We ran r²SCAN on tetragonal Al2RuZr [No. 123] and found that its real relative permittivity (n² − k²) at 633 nm is 2.0 and its imaginary relative permittivity (2nk) at 633 nm is 10.

We ran r²SCAN on tetragonal Al4IrGd2Ge2 [No. 139] and found that its Gd spin moment magnitude (with SOC) is 7.10 μB.